Computed values

monoclinic HfO2 (P21/c), N–N defect pair (NO–NO), charge +3, spin 1/2, on the O site with 3 Hf at a mean 2.08 Å and the O site with 3 Hf at a mean 2.08 Å, about C1 symmetry, nucleus: O with 4 Hf at 2.03 to 2.32 Å, 3.59 Å from the atom with the most spin by r2SCAN on HSE06 geometries (remark: in a test radical the isotropic part was over 25% off the all-electron value) → Fermi contact hyperfine coupling a_iso of ¹⁷O -4.02 MHz, b(¹⁷O) in A∥ = a + 2b -1.82 MHz
alpha-quartz SiO2 (P3221), Sn–C defect pair (SnSi–CO), charge -1, spin 1/2, about C1 symmetry, nucleus: O with 2 Si at 1.60 to 1.61 Å, 3.22 Å from the atom with the most spin by DD-PBE0 on HSE06 geometries → Fermi contact hyperfine coupling a_iso of ¹⁷O -4.51 MHz, b(¹⁷O) in A∥ = a + 2b -0.98 MHz, electric quadrupole interaction constant eQV_zz/h of O-17 -5.52 MHz, atomic spin population (Voronoi partitioning) 0.010 electrons